DFT results

Crystal, Space group, System, Theory, Remark, Result
Ta₂Nb₂Ru, I4/mmm, -, DFT (PBEsol), -, density of states within about 0.2 eV of the Fermi energy 0.611 states/eV per atom
CoPt₂ (110) surface, I4/mmm, 5.7 Å slab, DFT (PBEsol), -, density of states within about 0.2 eV of the Fermi energy 1.449 states/eV per atom; degree of spin polarisation around EF -34.91 %; maximum local spin moment 2.081 Bohr magnetons
Ta₂SnO₆ (110) surface, C2/m, 14.1 Å slab, DFT-LDA, -, valence band maximum below the vacuum level 5.84 eV
Cd3STe2, P3m1, "Se substituting for S, 1 in 4", r2SCAN meta-GGA, -, unit-cell edge length a 4.493 Å; unit-cell parameter c 11.01 Å; average nearest-neighbor distance at the 4-coordinate dopant site 2.721 Å; ΔV/V (per-atom volumes) 0.989 %
LuVO₃ perovskite (001) surface, -, 5.1 Å slab, rMS-RPBEl, -, conduction band minimum below the vacuum level 3.04 eV
Ba₂Cd, I4/mmm, -, HISS, -, density of states within about 0.2 eV of the Fermi energy 0.881 states/eV per atom; average Fermi velocity 4.833 10⁵ m/s
Mo₄Se₇S, R3m, "2D slab, 2-layer slab", DFT-LDA, doubtful, valence band maximum below the vacuum level 5.21 eV
Sc5In2AlN8, C222, "C substituting for N (next to 1 Al, 1 In and 4 Sc), 1 in 16", HSE06 hybrid DFT, -, calculated largest gap near EF 1.678 eV; calculated electronic gap between occupied and empty levels 0.000 eV
Ba3CrN3, P63/m, "(0001) surface, 10.8 Å film", r2SCAN+rVV10, -, valence band maximum below the vacuum level 2.24 eV
mercuric iodide (HgI₂), -, "neutral missing iodine atom (VI) (site 1 of 3) in a sheet, supercell of 24 atoms", DFT (PBEsol), doubtful, vacuum work function 4.30 eV
LaNi₃Cu₂, P6/mmm, "neutral missing lanthanum atom (VLa), supercell of 36 atoms", DFT (PBEsol), -, density of states within about 0.4 eV of the Fermi energy 0.850 states/eV per atom
Ca₂HfIr₃ (101̄0) surface, P6₃/mmc, 14.7 Å slab, vdW-DF-C09, doubtful: it includes the strain energy of another functional's geometry, surface energy γ 1.88 J/m^2
Cd₃Hg₂S₅, Imm2, -, r2SCAN meta-GGA, -, atomic volume 25.7 Å³/atom
Ti₃ZnN, Cmcm, "carbon incorporated on the nitrogen sublattice (CN), site fraction 1/6", r2SCAN meta-GGA, -, unit-cell edge length a 3.069 Å; b lattice parameter 10.65 Å; unit-cell parameter c 8.313 Å; average nearest-neighbor distance at the 6-coordinate dopant site 2.102 Å; ΔV/V (per-atom volumes) 0.638 %
Ta₃W₄Mo (110) surface, P4/mmm, 6.8 Å slab, r2SCAN+SOC, -, vacuum work function 4.81 eV
BaSrZn6In, P3m1, -, SCAN+rVV10, -, density of states within about 0.4 eV of the Fermi energy 0.451 states/eV per atom